Relaxed structures from a DFT study of Mg on Si's site at the Si core of the basal 90° Shockley partial in SiC (P63mc)

They can include metastable forms and reference structures, such as a clean host or a free molecule. Learned potentials proposed many of the starting structures, and made any amorphous part.

The defect in the dipole's cell (C448MgSi447, charge +2), relaxed in r2SCAN:
896
Lattice="19.5527 -20.1928 -1.5565 17.7566 20.1928 1.5522 0 0 12.3107" pbc="T T T"
Si 8.975 -2.383 -0.185
C 8.89 -5.498 -0.064
C 17.566 -17.964 -0.015
Si 19.366 -17.34 -0.009
C 19.449 -15.449 -0.011
Si 15.938 -14.788 -0.01
Si 21.241 -14.825 -0.012
C 15.97 -12.901 -0.011
C 21.281 -12.923 -0.014
Si 14.21 -12.261 -0.013
Si 19.512 -12.288 -0.012
Si 24.852 -12.317 -0.02
C 14.206 -10.393 -0.014
C 19.52 -10.396 -0.012
C 24.865 -10.404 -0.015
Si 12.431 -9.781 -0.017
Si 17.743 -9.764 -0.012
Si 23.085 -9.761 -0.012
Si 28.433 -9.772 -0.018
C 12.413 -7.91 -0.021
C 17.723 -7.871 -0.01
C 23.079 -7.847 -0.008
C 28.441 -7.84 -0.012
Si 8.884 -7.345 -0.038
Si 14.173 -7.277 -0.013
Si 19.491 -7.243 -0.008
Si 24.862 -7.208 -0.009
Si 30.234 -7.22 -0.017
C 14.133 -5.401 -0.008
C 19.442 -5.351 -0.004
C 24.841 -5.287 -0.004
C 30.256 -5.298 -0.02
Si 10.645 -4.882 -0.019
Si 5.408 -4.809 -0.022
Si 15.877 -4.746 -0.004
Si 21.205 -4.713 -0.005
Si 32.076 -4.7 -0.012
Si 26.633 -4.627 0.01
C 10.655 -3.052 -0.008
C 5.488 -2.923 -0.019
C 15.78 -2.855 0.005
C 21.099 -2.814 -0.003
C 32.145 -2.784 -0.014
C 26.605 -2.666 0.041
Si 13.992 -2.252 0.006
Si 3.787 -2.237 0.01
Si 19.274 -2.202 0.001
Si 24.713 -2.153 0.017
Si 30.352 -2.153 -0.018
C 13.793 -0.365 0.031
C 19.077 -0.315 0.008
C 24.484 -0.251 0.006
C 35.992 -0.303 -0.003
C 30.572 -0.239 -0.009
C 4.05 -0.345 0.071
Si 5.931 0.243 0.123
Si 11.995 0.23 0.073
Mg 27.509 0.473 0.065
Si 9.408 0.205 1.203
C 8.071 -3.024 1.362
C 8.97 2.095 1.413
C 20.224 -17.98 1.532
Si 22.037 -17.363 1.536
C 22.116 -15.467 1.529
C 16.802 -15.431 1.526
Si 23.919 -14.855 1.521
Si 18.584 -14.806 1.527
C 13.327 -12.873 1.525
C 18.622 -12.912 1.526
C 23.952 -12.943 1.521
Si 16.858 -12.276 1.526
Si 22.178 -12.299 1.525
C 11.55 -10.401 1.523
C 16.86 -10.395 1.526
C 22.19 -10.397 1.526
C 27.539 -10.415 1.521
Si 9.774 -9.796 1.518
Si 15.086 -9.769 1.526
Si 20.409 -9.764 1.528
Si 25.76 -9.765 1.524
C 9.766 -7.935 1.508
C 15.065 -7.888 1.525
C 20.393 -7.862 1.53
C 25.761 -7.839 1.529
Si 11.531 -7.317 1.524
Si 16.826 -7.254 1.529
Si 22.169 -7.232 1.531
Si 27.547 -7.2 1.529
C 6.256 -5.451 1.514
C 11.511 -5.458 1.529
C 16.777 -5.369 1.534
C 22.125 -5.332 1.534
C 27.552 -5.272 1.538
Si 8.029 -4.872 1.456
Si 13.244 -4.783 1.53
Si 18.531 -4.727 1.535
Si 23.898 -4.69 1.533
Si 29.375 -4.667 1.531
C 2.883 -2.869 1.541
C 13.172 -2.893 1.544
C 18.423 -2.832 1.54
C 23.8 -2.783 1.533
C 29.429 -2.758 1.535
Si 6.371 -2.356 1.526
Si 11.398 -2.308 1.527
Si 16.616 -2.216 1.546
Si 21.957 -2.187 1.536
Si 33.105 -2.182 1.532
C 21.744 -0.294 1.532
C 33.339 -0.284 1.516
Si 19.914 0.331 1.54
Si 35.157 0.339 1.53
C 19.745 2.22 1.544
Si 5.181 2.795 1.544
Si 10.756 2.756 1.516
Si 16.161 2.822 1.548
Si 21.482 2.874 1.544
Si 31.844 2.908 1.549
C 5.246 4.695 1.535
C 10.69 4.658 1.531
C 16.074 4.712 1.544
C 21.407 4.751 1.543
C 31.917 4.787 1.541
Si 7.056 5.303 1.508
Si 12.472 5.313 1.54
Si 17.841 5.357 1.543
Si 23.155 5.407 1.544
Si 28.428 5.474 1.541
C 7.077 7.225 1.526
C 12.446 7.224 1.54
C 17.802 7.251 1.542
C 23.125 7.283 1.541
C 28.427 7.333 1.538
Si 10.656 7.847 1.537
Si 16.014 7.869 1.543
Si 21.345 7.891 1.541
Si 26.653 7.928 1.54
C 10.659 9.767 1.54
C 16.008 9.765 1.543
C 21.331 9.767 1.54
C 26.645 9.785 1.533
Si 14.23 10.399 1.543
Si 19.559 10.398 1.542
Si 24.868 10.392 1.536
C 14.25 12.309 1.545
C 19.572 12.289 1.543
C 24.866 12.257 1.533
Si 16.04 12.928 1.545
Si 21.347 12.902 1.54
C 16.091 14.825 1.548
C 21.387 14.783 1.542
Si 17.889 15.45 1.548
Si 27.628 -2.103 1.624
C 11.159 -0.419 1.594
C 1.336 -0.317 1.55
C 16.407 -0.33 1.563
Si 3.149 0.303 1.567
Si 14.578 0.286 1.586
Si 29.837 0.43 1.584
Si 25.016 0.524 1.576
C 3.348 2.193 1.551
C 14.391 2.178 1.552
C 24.969 2.333 1.562
C 30.061 2.308 1.555
Si 26.72 2.987 1.564
C 26.666 4.849 1.569
C 17.994 17.348 1.555
Si 16.247 17.992 1.553
C 6.743 -0.521 1.759
C 27.991 -0.287 1.895
C 8.277 -0.525 2.472
Si 8.808 -2.354 2.906
Si 8.883 -7.332 3.043
C 8.879 -5.474 3.019
Si 10.619 -4.826 3.049
C 30.765 -0.24 3.028
Si 7.943 2.717 2.972
C 7.954 4.639 3.026
C 17.568 -17.964 3.063
Si 19.364 -17.339 3.068
C 19.448 -15.448 3.066
Si 15.951 -14.774 3.065
Si 21.24 -14.824 3.066
C 15.976 -12.893 3.066
C 21.28 -12.922 3.064
Si 14.211 -12.267 3.065
Si 19.511 -12.287 3.066
Si 24.854 -12.319 3.057
C 14.208 -10.398 3.065
C 19.52 -10.396 3.067
C 24.866 -10.405 3.063
Si 12.434 -9.785 3.061
Si 17.743 -9.764 3.066
Si 23.083 -9.764 3.066
Si 28.433 -9.771 3.061
C 12.42 -7.92 3.058
C 17.722 -7.872 3.068
C 23.075 -7.852 3.069
C 28.441 -7.838 3.068
Si 14.175 -7.278 3.063
Si 19.491 -7.243 3.07
Si 24.855 -7.215 3.069
Si 30.233 -7.216 3.072
C 14.137 -5.402 3.065
C 19.44 -5.351 3.074
C 24.827 -5.301 3.072
C 30.257 -5.291 3.08
Si 5.408 -4.814 3.064
Si 15.877 -4.744 3.073
Si 21.204 -4.713 3.074
Si 32.081 -4.701 3.073
Si 26.613 -4.648 3.073
C 5.493 -2.937 3.073
C 10.576 -2.932 3.058
C 15.777 -2.851 3.082
C 21.097 -2.814 3.076
C 32.163 -2.797 3.079
C 26.549 -2.72 3.077
Si 3.782 -2.247 3.08
Si 13.984 -2.245 3.088
Si 19.273 -2.201 3.079
Si 24.677 -2.161 3.066
Si 30.389 -2.115 3.071
C 13.708 -0.364 3.143
C 3.966 -0.349 3.111
C 19.076 -0.314 3.078
C 24.38 -0.268 3.07
C 35.992 -0.303 3.075
Si 5.764 0.241 3.147
Si 0.5 0.322 3.093
Si 17.261 0.313 3.089
Si 22.526 0.366 3.08
Si 32.534 0.37 3.059
C 6.066 2.13 3.068
C 11.668 2.12 3.087
C 17.083 2.204 3.084
C 22.371 2.248 3.085
C 32.698 2.259 3.073
C 27.537 2.389 3.149
Si 13.458 2.782 3.091
Si 18.833 2.845 3.081
Si 24.087 2.934 3.112
Si 34.481 2.875 3.076
Si 29.277 3.021 3.099
C 13.382 4.68 3.081
C 18.749 4.73 3.081
C 24.041 4.796 3.089
C 29.301 4.865 3.079
Si 9.76 5.275 3.065
Si 15.16 5.334 3.083
Si 20.503 5.378 3.08
Si 25.787 5.462 3.091
Si 31.072 5.451 3.08
C 9.759 7.204 3.074
C 15.125 7.238 3.082
C 20.467 7.264 3.079
C 25.77 7.323 3.082
Si 7.978 7.855 3.068
Si 13.335 7.857 3.081
Si 18.685 7.88 3.08
Si 23.995 7.915 3.079
Si 29.312 7.933 3.077
C 13.333 9.765 3.082
C 18.674 9.766 3.08
C 23.984 9.777 3.076
Si 11.554 10.411 3.08
Si 16.899 10.399 3.081
Si 22.211 10.397 3.079
C 11.568 12.338 3.083
C 16.918 12.298 3.083
C 22.216 12.275 3.079
Si 13.366 12.946 3.083
Si 18.699 12.919 3.083
Si 23.99 12.875 3.071
C 18.75 14.809 3.085
C 13.406 14.852 3.085
Si 20.537 15.429 3.083
Si 15.219 15.464 3.087
C 15.315 17.367 3.089
Si 18.907 17.979 3.094
Si 11.825 0.221 3.189
Si 27.844 0.581 3.508
Si 8.34 0.214 4.294
C 8.057 -3.003 4.496
Si 29.958 0.55 4.512
C 8.797 2.081 4.503
C 20.22 -17.979 4.608
Si 22.033 -17.36 4.611
C 22.115 -15.466 4.603
C 16.802 -15.432 4.604
Si 23.918 -14.853 4.597
Si 18.584 -14.807 4.606
C 13.322 -12.883 4.603
C 18.621 -12.912 4.605
C 23.951 -12.942 4.596
Si 16.858 -12.276 4.605
Si 22.177 -12.299 4.602
C 11.551 -10.401 4.6
C 16.86 -10.395 4.606
C 22.19 -10.398 4.605
C 27.539 -10.417 4.597
Si 9.775 -9.796 4.593
Si 15.086 -9.769 4.604
Si 20.409 -9.764 4.606
Si 25.76 -9.766 4.602
C 9.767 -7.936 4.581
C 15.064 -7.887 4.604
C 20.393 -7.862 4.609
C 25.76 -7.84 4.607
Si 11.53 -7.314 4.588
Si 16.826 -7.254 4.607
Si 22.169 -7.231 4.609
Si 27.544 -7.198 4.608
C 6.256 -5.457 4.596
C 11.51 -5.452 4.582
C 16.776 -5.368 4.611
C 22.126 -5.329 4.613
C 27.534 -5.261 4.617
Si 8.021 -4.863 4.555
Si 13.251 -4.793 4.604
Si 18.53 -4.726 4.613
Si 23.901 -4.686 4.615
Si 29.334 -4.62 4.606
C 2.885 -2.863 4.621
C 13.187 -2.914 4.616
C 18.422 -2.832 4.618
C 23.809 -2.775 4.619
C 29.325 -2.632 4.605
Si 11.418 -2.361 4.628
Si 6.375 -2.297 4.609
Si 16.618 -2.216 4.621
Si 21.952 -2.183 4.618
Si 33.123 -2.179 4.605
C 1.347 -0.316 4.644
C 16.421 -0.33 4.628
C 21.712 -0.296 4.612
C 33.35 -0.283 4.599
Si 14.604 0.288 4.643
Si 19.898 0.331 4.619
Si 35.153 0.339 4.613
Si 25.094 0.399 4.639
C 3.361 2.188 4.635
C 14.407 2.181 4.625
C 19.73 2.22 4.621
C 24.958 2.291 4.638
C 30.146 2.399 4.62
Si 10.687 2.683 4.6
Si 5.2 2.78 4.628
Si 16.168 2.825 4.623
Si 21.464 2.873 4.623
Si 31.895 2.948 4.616
Si 26.662 3.006 4.646
C 10.658 4.617 4.611
C 5.253 4.685 4.615
C 16.079 4.713 4.621
C 21.398 4.753 4.619
C 31.94 4.815 4.616
C 26.659 4.855 4.636
Si 7.063 5.289 4.588
Si 12.455 5.293 4.617
Si 17.844 5.358 4.62
Si 23.14 5.425 4.618
Si 28.424 5.468 4.622
C 7.079 7.217 4.603
C 12.438 7.213 4.618
C 17.803 7.252 4.62
C 23.117 7.295 4.616
C 28.425 7.329 4.619
Si 10.654 7.848 4.614
Si 16.016 7.87 4.62
Si 21.34 7.896 4.618
Si 26.651 7.933 4.617
C 10.658 9.767 4.617
C 16.009 9.765 4.62
C 21.328 9.771 4.618
C 26.645 9.787 4.61
Si 14.231 10.401 4.619
Si 19.557 10.399 4.62
Si 24.868 10.395 4.613
C 14.251 12.31 4.62
C 19.57 12.289 4.621
C 24.867 12.262 4.61
Si 16.04 12.929 4.622
Si 21.345 12.902 4.619
C 16.092 14.825 4.623
C 21.386 14.782 4.62
Si 17.89 15.451 4.625
C 17.996 17.35 4.631
Si 16.248 17.993 4.629
Si 27.373 -2.085 4.653
C 6.592 -0.401 4.689
Si 3.174 0.298 4.668
C 11.03 -0.532 4.838
C 26.835 -0.247 4.797
C 9.486 -0.552 5.513
Si 8.976 -2.383 5.97
C 17.566 -17.965 6.144
Si 19.366 -17.341 6.148
C 19.449 -15.45 6.145
Si 15.939 -14.789 6.14
Si 21.242 -14.825 6.144
C 15.968 -12.903 6.142
C 21.281 -12.924 6.142
Si 14.206 -12.268 6.141
Si 19.512 -12.288 6.143
Si 24.852 -12.318 6.135
C 14.205 -10.398 6.141
C 19.52 -10.397 6.144
C 24.864 -10.405 6.14
Si 12.431 -9.78 6.138
Si 17.743 -9.764 6.144
Si 23.083 -9.764 6.144
Si 28.434 -9.775 6.136
C 12.414 -7.909 6.135
C 17.722 -7.872 6.146
C 23.075 -7.851 6.147
C 28.444 -7.846 6.14
Si 8.884 -7.345 6.118
Si 14.173 -7.276 6.143
Si 19.49 -7.243 6.148
Si 24.856 -7.215 6.147
Si 30.235 -7.221 6.133
C 8.89 -5.498 6.091
C 14.134 -5.401 6.148
C 30.26 -5.298 6.128
Si 10.646 -4.882 6.136
Si 5.407 -4.808 6.133
Si 32.081 -4.701 6.139
C 10.655 -3.052 6.148
C 5.487 -2.923 6.137
C 32.161 -2.792 6.135
Si 30.384 -2.119 6.12
C 30.687 -0.225 6.081
Si 32.509 0.373 6.117
C 11.695 2.121 6.143
Si 7.954 2.72 6.091
C 7.958 4.642 6.125
Si 9.761 5.278 6.145
Si 7.978 7.854 6.145
C 19.439 -5.351 6.152
C 24.828 -5.299 6.155
Si 15.878 -4.745 6.152
Si 21.201 -4.712 6.153
Si 26.617 -4.65 6.173
C 15.782 -2.854 6.161
C 21.091 -2.813 6.156
C 26.561 -2.712 6.219
Si 13.994 -2.251 6.162
Si 3.786 -2.237 6.166
Si 19.269 -2.199 6.159
Si 24.653 -2.133 6.182
C 13.796 -0.364 6.187
C 4.048 -0.345 6.227
C 19.068 -0.312 6.166
C 24.272 -0.256 6.159
C 35.985 -0.303 6.156
Si 11.997 0.23 6.229
Si 0.488 0.324 6.171
Si 17.249 0.313 6.173
Si 22.501 0.36 6.164
C 6.097 2.139 6.184
C 17.077 2.204 6.166
C 22.349 2.25 6.158
C 32.701 2.257 6.151
C 27.504 2.375 6.191
Si 13.472 2.794 6.155
Si 18.83 2.844 6.164
Si 34.484 2.873 6.155
Si 24.054 2.955 6.15
Si 29.271 2.969 6.155
C 13.387 4.687 6.157
C 18.747 4.73 6.161
C 24.027 4.816 6.151
C 29.29 4.831 6.161
Si 15.164 5.337 6.158
Si 20.502 5.379 6.16
Si 31.065 5.437 6.153
Si 25.774 5.475 6.159
C 9.76 7.206 6.151
C 15.128 7.239 6.158
C 20.467 7.265 6.158
C 25.768 7.331 6.156
Si 13.336 7.855 6.156
Si 18.684 7.881 6.159
Si 23.991 7.918 6.156
Si 29.312 7.934 6.155
C 13.335 9.762 6.157
C 18.673 9.767 6.159
C 23.982 9.779 6.153
Si 11.556 10.406 6.156
Si 16.899 10.399 6.159
Si 22.209 10.398 6.156
C 11.574 12.327 6.158
C 16.917 12.299 6.161
C 22.216 12.275 6.156
Si 13.369 12.942 6.16
Si 18.699 12.92 6.16
Si 23.99 12.872 6.151
C 13.414 14.845 6.163
C 18.75 14.811 6.163
Si 20.537 15.432 6.162
Si 15.223 15.463 6.164
C 15.326 17.364 6.167
Si 18.907 17.98 6.175
Si 5.93 0.244 6.279
Si 27.21 0.561 6.421
Si 9.409 0.205 7.358
C 8.071 -3.024 7.517
Si 8.029 -4.872 7.611
Si 29.948 0.406 7.635
Si 25.074 0.567 7.635
C 8.97 2.095 7.569
C 20.222 -17.981 7.69
Si 22.037 -17.363 7.692
C 22.115 -15.468 7.685
C 16.798 -15.433 7.681
Si 23.918 -14.855 7.677
Si 18.582 -14.807 7.682
C 13.322 -12.884 7.68
C 18.62 -12.913 7.682
C 23.951 -12.943 7.676
Si 16.856 -12.279 7.68
Si 22.177 -12.3 7.681
C 11.551 -10.401 7.677
C 16.859 -10.397 7.682
C 22.19 -10.399 7.682
C 27.54 -10.417 7.676
Si 9.774 -9.796 7.675
Si 15.086 -9.77 7.68
Si 20.408 -9.765 7.684
Si 25.76 -9.767 7.679
C 9.766 -7.935 7.664
C 15.065 -7.889 7.68
C 20.392 -7.863 7.686
C 25.762 -7.843 7.684
Si 11.531 -7.317 7.679
Si 16.826 -7.254 7.685
Si 22.167 -7.233 7.687
Si 27.551 -7.213 7.682
C 6.256 -5.451 7.67
C 11.511 -5.458 7.684
C 16.777 -5.368 7.69
C 22.121 -5.334 7.691
C 27.56 -5.293 7.686
Si 13.244 -4.782 7.686
Si 18.53 -4.726 7.692
Si 23.892 -4.69 7.692
Si 29.386 -4.684 7.68
C 2.882 -2.869 7.697
C 13.172 -2.893 7.699
C 18.423 -2.831 7.7
C 23.781 -2.787 7.7
C 29.456 -2.778 7.678
Si 6.371 -2.356 7.681
Si 11.399 -2.308 7.683
Si 16.616 -2.215 7.703
Si 21.943 -2.179 7.7
Si 33.106 -2.185 7.682
Si 27.663 -2.149 7.695
C 11.16 -0.419 7.75
C 1.332 -0.316 7.708
C 16.409 -0.329 7.723
C 21.705 -0.292 7.709
C 28.228 -0.279 7.676
C 33.316 -0.283 7.678
Si 3.147 0.303 7.724
Si 14.579 0.286 7.744
Si 19.902 0.331 7.708
Si 35.146 0.34 7.692
C 3.347 2.193 7.707
C 14.392 2.178 7.709
C 19.734 2.221 7.704
C 30.086 2.285 7.686
C 24.905 2.41 7.696
Si 5.18 2.795 7.7
Si 10.757 2.756 7.671
Si 16.161 2.822 7.706
Si 21.469 2.873 7.702
Si 31.862 2.905 7.683
Si 26.639 3.056 7.694
C 5.246 4.695 7.691
C 10.691 4.658 7.686
C 16.075 4.712 7.7
C 21.401 4.753 7.7
C 31.918 4.782 7.692
C 26.658 4.885 7.7
Si 7.056 5.303 7.663
Si 12.473 5.313 7.695
Si 17.842 5.357 7.7
Si 23.144 5.419 7.701
Si 28.425 5.475 7.692
C 7.077 7.225 7.681
C 12.447 7.223 7.696
C 17.803 7.251 7.699
C 23.12 7.292 7.697
C 28.427 7.332 7.694
Si 10.656 7.846 7.692
Si 16.015 7.869 7.698
Si 21.341 7.895 7.697
Si 26.651 7.935 7.694
C 10.66 9.765 7.695
C 16.008 9.764 7.698
C 21.329 9.77 7.696
C 26.646 9.789 7.688
Si 14.23 10.398 7.698
Si 19.557 10.4 7.697
Si 24.867 10.393 7.692
C 14.25 12.308 7.7
C 19.57 12.29 7.699
C 24.866 12.258 7.688
Si 16.04 12.928 7.7
Si 21.346 12.903 7.696
C 16.091 14.825 7.703
C 21.387 14.784 7.698
Si 17.889 15.45 7.704
C 17.995 17.348 7.711
Si 16.247 17.992 7.707
C 6.744 -0.521 7.914
C 8.277 -0.525 8.627
Si 8.808 -2.354 9.061
Si 27.453 0.575 9.07
Si 7.943 2.717 9.127
C 17.558 -17.964 9.222
Si 19.362 -17.34 9.225
C 19.445 -15.449 9.222
Si 15.945 -14.782 9.219
Si 21.239 -14.824 9.221
C 15.971 -12.9 9.22
C 21.279 -12.923 9.22
Si 14.209 -12.267 9.219
Si 19.51 -12.288 9.221
Si 24.854 -12.319 9.213
C 14.207 -10.398 9.218
C 19.52 -10.396 9.222
C 24.866 -10.406 9.218
Si 12.433 -9.785 9.216
Si 17.742 -9.765 9.222
Si 23.084 -9.764 9.221
Si 28.434 -9.774 9.217
C 12.42 -7.92 9.213
C 17.722 -7.873 9.224
C 23.076 -7.852 9.224
C 28.443 -7.844 9.224
Si 8.883 -7.332 9.199
Si 14.175 -7.278 9.218
Si 19.491 -7.243 9.225
Si 24.857 -7.216 9.223
Si 30.236 -7.225 9.226
C 8.879 -5.474 9.174
C 14.136 -5.402 9.221
C 19.44 -5.351 9.23
C 24.831 -5.303 9.224
C 30.262 -5.305 9.233
Si 5.408 -4.814 9.219
Si 10.619 -4.826 9.204
Si 15.877 -4.744 9.229
Si 21.204 -4.712 9.232
Si 26.622 -4.66 9.206
Si 32.083 -4.707 9.226
C 5.493 -2.937 9.228
C 10.577 -2.933 9.212
C 15.777 -2.851 9.238
C 21.096 -2.813 9.242
C 32.164 -2.797 9.231
C 26.579 -2.736 9.177
Si 3.782 -2.247 9.236
Si 13.983 -2.245 9.244
Si 19.274 -2.201 9.241
Si 30.386 -2.157 9.23
Si 24.691 -2.137 9.202
C 19.078 -0.314 9.25
C 35.982 -0.302 9.237
C 24.398 -0.241 9.204
C 30.68 -0.249 9.22
Si 22.56 0.366 9.226
Si 32.538 0.38 9.224
C 6.066 2.13 9.223
C 11.668 2.12 9.243
C 17.084 2.205 9.244
C 22.366 2.251 9.242
C 32.687 2.259 9.232
C 27.5 2.389 9.212
Si 13.459 2.782 9.247
Si 18.834 2.845 9.242
Si 34.481 2.876 9.232
Si 24.072 2.954 9.25
Si 29.264 2.98 9.201
C 7.954 4.639 9.181
C 13.382 4.68 9.237
C 18.75 4.73 9.24
C 24.034 4.815 9.249
C 29.291 4.832 9.227
Si 9.76 5.274 9.22
Si 15.161 5.334 9.239
Si 20.505 5.379 9.24
Si 31.063 5.438 9.228
Si 25.779 5.477 9.243
C 9.759 7.203 9.23
C 15.126 7.237 9.237
C 20.468 7.265 9.238
C 25.769 7.333 9.233
Si 7.978 7.854 9.223
Si 13.335 7.856 9.237
Si 18.685 7.881 9.237
Si 23.993 7.917 9.236
Si 29.312 7.934 9.232
C 13.334 9.764 9.237
C 18.673 9.767 9.236
C 23.982 9.779 9.232
Si 11.555 10.409 9.234
Si 16.899 10.399 9.237
Si 22.21 10.398 9.234
C 11.569 12.335 9.236
C 16.917 12.298 9.239
C 22.216 12.276 9.234
Si 13.366 12.944 9.237
Si 18.699 12.92 9.238
Si 23.99 12.875 9.227
C 13.408 14.849 9.239
C 18.75 14.81 9.241
Si 20.537 15.43 9.239
Si 15.219 15.464 9.241
C 15.315 17.367 9.245
C 13.708 -0.364 9.299
C 3.967 -0.349 9.266
Si 5.764 0.24 9.302
Si 11.825 0.221 9.345
Si 0.497 0.322 9.252
Si 17.262 0.313 9.254
Si 18.905 17.98 9.25
Si 8.34 0.214 10.449
C 27.029 -0.28 10.546
Si 9.775 -9.798 10.75
C 9.767 -7.938 10.737
Si 11.53 -7.315 10.743
C 11.509 -5.453 10.737
Si 8.021 -4.863 10.71
C 8.057 -3.003 10.651
Si 27.43 -2.108 10.729
Si 25.219 0.426 10.732
Si 30.124 0.552 10.739
C 8.797 2.081 10.658
Si 7.063 5.289 10.743
C 20.221 -17.979 10.762
Si 22.034 -17.36 10.766
C 22.114 -15.466 10.758
C 16.795 -15.433 10.76
Si 23.918 -14.853 10.752
Si 18.581 -14.807 10.761
C 13.329 -12.873 10.759
C 18.619 -12.913 10.76
C 23.951 -12.942 10.752
Si 16.856 -12.279 10.761
Si 22.177 -12.299 10.758
C 11.551 -10.402 10.755
C 16.859 -10.396 10.76
C 22.19 -10.397 10.76
C 27.539 -10.417 10.753
Si 15.085 -9.768 10.758
Si 20.41 -9.763 10.761
Si 25.76 -9.765 10.757
C 15.064 -7.887 10.758
C 20.396 -7.86 10.764
C 25.761 -7.839 10.762
Si 16.826 -7.254 10.762
Si 22.172 -7.229 10.764
Si 27.544 -7.199 10.762
C 6.257 -5.458 10.751
C 16.776 -5.369 10.767
C 22.133 -5.326 10.768
C 27.536 -5.261 10.765
Si 13.25 -4.794 10.76
Si 18.529 -4.727 10.769
Si 23.911 -4.679 10.766
Si 29.341 -4.642 10.758
C 2.885 -2.863 10.776
C 13.186 -2.915 10.771
C 18.42 -2.834 10.776
C 23.836 -2.764 10.77
C 29.342 -2.672 10.751
Si 11.417 -2.361 10.783
Si 6.375 -2.297 10.764
Si 16.617 -2.217 10.778
Si 21.973 -2.184 10.774
Si 33.112 -2.184 10.767
C 6.593 -0.401 10.844
C 1.349 -0.317 10.798
C 16.419 -0.331 10.786
C 21.763 -0.295 10.779
C 33.319 -0.281 10.773
Si 3.176 0.298 10.823
Si 14.603 0.288 10.8
Si 19.92 0.332 10.784
Si 35.148 0.34 10.776
C 3.362 2.188 10.79
C 14.407 2.18 10.782
C 19.742 2.22 10.783
C 24.985 2.298 10.765
C 30.083 2.358 10.766
Si 10.687 2.683 10.755
Si 5.201 2.78 10.783
Si 16.169 2.825 10.781
Si 21.478 2.872 10.778
Si 31.881 2.942 10.768
Si 26.69 3.008 10.805
C 10.657 4.617 10.766
C 5.253 4.685 10.771
C 16.079 4.714 10.777
C 21.405 4.752 10.78
C 31.923 4.802 10.771
C 26.664 4.861 10.762
Si 12.455 5.293 10.772
Si 17.844 5.358 10.777
Si 23.149 5.421 10.782
Si 28.428 5.465 10.775
C 7.079 7.217 10.759
C 12.438 7.212 10.773
C 17.803 7.252 10.776
C 23.121 7.292 10.778
C 28.43 7.327 10.769
Si 10.654 7.847 10.769
Si 16.016 7.87 10.775
Si 21.342 7.895 10.776
Si 26.653 7.928 10.773
C 10.659 9.766 10.772
C 16.008 9.765 10.775
C 21.329 9.77 10.774
C 26.645 9.783 10.767
Si 14.231 10.401 10.775
Si 19.557 10.399 10.775
Si 24.869 10.394 10.769
C 14.25 12.31 10.777
C 19.57 12.288 10.776
C 24.868 12.261 10.765
Si 16.04 12.929 10.778
Si 21.346 12.902 10.774
C 16.09 14.827 10.78
C 21.386 14.782 10.776
Si 17.889 15.451 10.781
C 17.993 17.351 10.788
Si 16.244 17.993 10.786
C 11.03 -0.532 10.993
C 9.486 -0.552 11.669
Si 7.954 2.721 12.246
Si 0.492 0.323 12.323
Si 17.252 0.312 12.328
Si 22.566 0.375 12.314
Si 32.512 0.386 12.312
C 6.097 2.139 12.339
C 11.695 2.121 12.299
C 17.081 2.204 12.322
C 22.386 2.25 12.317
C 32.673 2.261 12.31
C 27.524 2.496 12.327
Si 13.47 2.794 12.311
Si 18.834 2.844 12.319
Si 24.106 2.928 12.299
Si 34.476 2.875 12.314
Si 29.241 3.003 12.336
C 7.958 4.642 12.281
C 13.387 4.687 12.312
C 18.749 4.729 12.317
C 24.05 4.791 12.315
C 29.313 4.858 12.313
Si 9.761 5.278 12.3
Si 15.163 5.338 12.313
Si 20.505 5.377 12.316
Si 25.799 5.45 12.322
Si 31.069 5.451 12.316
C 9.76 7.206 12.307
C 15.127 7.239 12.313
C 20.467 7.263 12.315
C 25.775 7.314 12.313
Si 7.978 7.854 12.301
Si 13.336 7.855 12.311
Si 18.685 7.88 12.315
Si 23.999 7.911 12.314
Si 29.314 7.932 12.31
C 13.335 9.762 12.312
C 18.673 9.766 12.314
C 23.986 9.774 12.309
Si 11.556 10.405 12.313
Si 16.899 10.399 12.315
Si 22.212 10.395 12.312
C 11.574 12.326 12.316
C 16.917 12.299 12.316
C 22.217 12.273 12.312
Si 13.368 12.942 12.317
Si 18.699 12.92 12.316
Si 23.991 12.872 12.306
C 13.411 14.849 12.321
C 18.75 14.811 12.319
Si 20.537 15.432 12.318
Si 15.221 15.464 12.321
C 15.318 17.368 12.325
Si 18.908 17.98 12.33
